Q: What does r²SCAN give for an additional C atom in a-Ti35Si22N43 (single periodic cell, highest barrier point of the easiest cell-spanning diffusion path, surrounded by Si at 1.77 Å, Ti at 1.94 Å, Ti at 1.98 Å, static energies without ZPE) (remark: not checked against measurements; a most stable site has a host atom moved to another place, and a lower one may have been missed; for H in metallic glasses such barriers are mostly above the measured ones; a learned potential made the glass)?
A: The activation energy for diffusion Qd is 3.13 eV.

Q: What does RPBE on rescaled r2SCAN geometries give for a free-standing [110] NW (diameter 0.48 nm) of osmium monosilicide (OsSi) (Pm-3m) (wire stoichiometry Os3Si3, 6 atoms in the 1D unit cell) (remark: not checked against measurements; partly reconstructed from the ideal cut)?
A: The energy per atom relative to the bulk crystal at 0 K is 1.520 eV atom⁻¹ and the (E − E_bulk)/A at 0 K (A the nominal surface area) is 2.27 J m-2.

Q: What does HSE06 (partly with r2SCAN force constants) + T-matrix give for V_In in zinc-blende indium(III) phosphide (F-43m) (charge state -3) (remark: not checked against measurements; the defect's scattering is probably a little low; a charged defect's resonance can depend on the cell's size; the change in the bonds probably reaches beyond the atoms calculated; from a small supercell, whose images affect the defect strongly; a lower structure may have been missed; this charge state may not be the stable one)?
A: The lowest resonance frequency in phonon scattering from the phase shifts, including broad resonances is 3.0 THz.

Q: What does DD-r2SCAN give for N on O's site next to Zr on Si's site in α-quartz SiO2 (P3221) (in its lowest form at each charge) (remark: the pair may not be bound; depends on the cell's size; not checked against measurements)?
A: The pressure dependence of the (+1/0) level above EV, d(ET − EV)/dP is 100 meV/GPa and the pressure dependence of the (+1/0) level depth below EC, d(EC − ET)/dP is 29 meV/GPa.

Task: estimate the rev-vdW-DF2 result for a bilayer of GaSe-type GaInSe2 (Se-Ga-In-Se from the bottom) on SnSe2 in AbC CbbC stacking (registry given bottom first, anions in caps, strained to a shared lattice constant a) (remark: not checked against measurements).
Answer: ΔV (top vacuum − bottom vacuum) -124.3 mV

Q: What does ωB97M(2) with measured sublimation enthalpies give for the reaction WH2Cp2(g) + 5 N2H4(g) → W(s) + 10 HCN(g) + 11 H2(g) (remark: the same calculation in ωB97M-V missed its lab check)?
A: The ΔH_298K for the reaction is 6.87 eV.

Task: estimate the rev-vdW-DF2 result for SiH(CH3)3 adsorbed on Ir(111) already carrying 7.8 Cl adatoms per square nanometre (simulation cell of 1.03 nm² in the surface plane) (remark: the search may have missed a lower arrangement of the layer).
Answer: total net Bader charge summed over the adsorbate atoms 0.01 e, change in work function due to adsorption 0.12 eV and highest harmonic vibrational frequency of the adsorbate 3016 1/cm

Q: What does r2SCAN+rVV10 give for the band of the Si-H stretch of SiH bonded to two Cl and Si (one mode per cell) at the reacting site after the step SiH2Cl2(g) → SiHCl2* + H* (at an adatom and the nearest rest atom (bare Si and bare Si)) on clean Si(111)-2×2 with adatoms (1.5 nm² cell) (remark: not checked against measurements; the product may have lower forms)?
A: The infrared intensity I⊥ (per cell, field perpendicular to the surface plane) is 24 km/mol.

Q: What does r²SCAN give for a Zn atom (bonded to 5 O; 3.67 Å from the defect) at interstitial H (charge +1; as a hydroxyl; nearest metals Ga at 2.3 Å, Zn at 2.4 Å, Zn at 2.5 Å, Zn at 2.5 Å and Ga at 2.9 Å) in InGaZnO4 (amorphous, low density, 5.53 g/cm³) (remark: such values missed their lab check; a learned potential made the glass)?
A: The ⁶⁷Zn NQCC (C_Q) is -26.9 MHz and the quadrupolar asymmetry is 0.39.

Q: What does r²SCAN give for an O atom (neighbours Ga at 1.87 Å (which has 5 O), In at 2.22 Å (6 O), In at 2.24 Å (5 O), In at 2.28 Å (5 O); 2.54 Å from the defect) at interstitial H (charge -1; as H on metal; nearest metals In at 1.8 Å, Ga at 2.4 Å, Ga at 2.9 Å, In at 2.9 Å and Zn at 3.0 Å) in amorphous indium gallium zinc oxide with an atomic ratio of In:Ga:Zn = 3:2:1 (remark: not checked against measurements; a learned potential made the glass; usually not the lowest form at this charge; without the cell's charged background, about 0.2 eV higher per unit of positive charge; with the core hole its sign may differ)?
A: The O 1s binding energy shift in the initial-state approximation, relative to the O mean in the pristine film is 0.30 eV and the initial-state O 1s core-level binding energy shift relative to the same atom in the defect-free structure is -0.34 eV.

Task: estimate the LAK on r2SCAN geometries result for a Zn atom (bonded to 4 O; 2.81 Å from the defect) at an O vacancy holding one H (charge +1; as H on metal; the missing O was bonded to 1 Ga and 2 Zn; nearest metals Ga at 1.8 Å, Zn at 2.1 Å, Zn at 2.8 Å, Zn at 3.2 Å and Zn at 3.3 Å) in amorphous indium gallium zinc oxide with an atomic ratio of In:Ga:Zn = 1:1:4 (remark: such values missed their lab check; a learned potential made the glass).
Answer: ⁶⁷Zn NQCC (C_Q) -32.2 MHz

Task: estimate the rev-vdW-DF2 with HSE06 band edges result for a Mo atom occupying a Zn lattice site in ordered ZnSe0.25S0.75 (P-43m) (ordered compound, μi set to the pure elements) (remark: not checked against measurements).
Answer: formation energy (EF = Eg/2) 3.44 eV and preferred defect charge q with the electron chemical potential at mid-gap 1 e

Task: estimate the GGA-PBEsol result for the Pt_3 cluster on a 1T-PtSe2 monolayer (most stable configuration found, no reaction with the surface) (remark: the same calculation in r2SCAN+rVV10 missed its lab check; rests on an intact structure that is metastable against reacting with the surface).
Answer: energy gain per atom on clustering of isolated adatoms (positive if clustering is favorable) 0.58 eV, adatom detachment energy (one atom, final state an isolated adatom) 1.11 eV and excess energy per atom relative to the bulk metal 2.16 eV

Q: What does binary-encounter-Bethe (BEB) theory on Hartree-Fock orbitals with an ωB97M-V threshold give for gaseous Mo(CO)4(py) (name: tetracarbonyl(pyridine)molybdenum) (remark: not checked against measurements)?
A: The total ionization cross section at an incident electron energy of 8 eV is 0.239 Å², the total ionization cross section at an incident electron energy of 10 eV is 1.43 Å², the total ionization cross section at an incident electron energy of 12 eV is 2.70 Å², the total ionization cross section at an incident electron energy of 15 eV is 4.72 Å², the total ionization cross section at an incident electron energy of 20 eV is 9.22 Å² and the total ionization cross section at an incident electron energy of 30 eV is 17.5 Å².

Task: estimate the GGA-PBEsol result for tetragonal (P42/nmc) Hf0.75Zr0.25O2 with Ti on 6.25% of the cation sites (stress-free, one quasi-random Hf23Zr7Ti2O64 cell) (remark: the same calculation in r2SCAN+rVV10 missed its lab check; the tetragonal cell is distorted, and is tetragonal only on average; the cell is held, and may deform if free; linear only in small fields).
Answer: average low-frequency dielectric constant at constant strain 52.5, smallest principal component of the clamped static dielectric tensor 20.4, intermediate principal static κ at fixed strain 55.4 and maximum principal static dielectric constant, strain-clamped 81.9

Q: What does rev-vdW-DF2 give for Ru(CH3NC(CH3)NCH2)(Me-amd)(CO)2 adsorbed on Ru(0001) precovered with 12.6 Si per nm² (1.59 nm² cell, Me-amd: N,N'-dimethylacetamidinate) (remark: this method missed its lab check on clean surfaces; the surface itself rearranges; the layer rearranges into a higher form than its reference, and a lower one may exist; an adsorbed state may be short-lived; the layer has a lower arrangement that the search missed; the search may have missed a lower arrangement of the layer)?
A: The formation energy w.r.t. Ru(s) + CH4(g) + NH3(g) + H2O(g) + H2(g) is 10.23 eV.

Task: estimate the PW6B95-D3(BJ)//ωB97X-D3(BJ) result for the gas-phase reaction MoI4 + CH3OH → Mo(CH3O)I3 + HI (remark: the same calculation in ωB97M-V missed its lab check on transition metals' reaction enthalpies).
Answer: enthalpy change of the reaction at 298 K 31.6 kJ/mol

Q: What does r²SCAN give for Y-doped polar orthorhombic HfO2 (Pca2₁) with Y on 6.25% of cation sites and charge-compensating vacancies on 1.56% of O sites (in-plane lattice fixed to the polar phase's (001) plane at +1% biaxial strain, most stable orientation of this phase, one Hf30Y2O63 special quasirandom structure) (remark: not checked against measurements)?
A: The ΔE relative to the polar Pca2_1 film is -5.7 meV per formula unit.

Q: What does PBEsol on r2SCAN geometries give for vacancy-mediated migration of Al in gold (Au) (Fm-3m) (substituting for Au, as a complex with a vacant Au site) (remark: the same calculation in r2SCAN missed its lab check on differences between solutes)?
A: The diffusion activation energy at the equilibrium vacancy concentration is 1.10 eV and the Ea for diffusion at constant cv is 0.45 eV.

Q: What does r2SCAN+rVV10 give for AsH3 on the fluorinated anatase TiO2(101) surface, terminal F 5.2 nm⁻², bridging F 5.2 nm⁻² (molecularly adsorbed at 0.86 per nm²)?
A: The q_ads (Bader, net) is 0.04 e and the change in vacuum level on adsorption is -0.12 eV.

Task: estimate the r²SCAN result for the 11 non-hydroxyl O atoms (those within 4 Å of the defect) at interstitial H (charge -1; as a hydroxyl; nearest metals In at 2.6 Å, In at 2.6 Å, Ga at 2.8 Å, Ga at 2.9 Å and In at 2.9 Å) in amorphous oxide of In and Ga in the atomic ratio 2:1 (remark: not checked against measurements; a learned potential made the glass; it may ionize in a larger cell; metals trap two of the electrons, and in HSE06 such forms are almost never as stable as charge +1; includes a lasting rearrangement of the glass; without the cell's charged background, about 0.2 eV higher per unit of positive charge).
Answer: mean initial-state ΔEB(O 1s) relative to the same atoms with no defect -0.02 eV

Q: What does HSE give for a pair made of a Sc atom occupying a Si lattice site and the C self-interstitial in 4H-silicon carbide (Si_k site, net magnetic moment 0 μB when the charge is -1 and 1 μB when it is -2) (remark: such barriers missed their lab check, and real ones can be far lower)?
A: The electron capture barrier Eb (classical, CCD, initial charge state q = -1) is 0.00 eV and the activation barrier for capture of an electron at charge -1, Marcus model is 0.00 eV.

Task: estimate the HSE result for a Ti atom occupying a Ga lattice site in monoclinic gallia (S = 1/2 center of charge 0 and roughly Cs symmetry, on the Ga site coordinated by 6 O at 2.00 Å on average).
Answer: total spin population on the Ga atoms 0.02 electrons, total spin population on the O atoms 0.08 electrons and total spin population on the Ti atoms 0.90 electrons

Task: estimate the r²SCAN result for a pair made of a B atom occupying a Ga lattice site and the N self-interstitial in alpha-gallium(III) nitride (charge +3, Cs symmetry, local vibrational mode: the 2nd highest of 13).
Answer: proportion of the vibrational mode's kinetic energy localised on the boron of the defect 0.67, mode kinetic energy fraction on N at 1.45 Å from the defect's B 0.16, mode kinetic energy fraction on N at 1.46 Å from the defect's B 0.15 and polar angle θ of the displacement relative to c (defect B) 34 °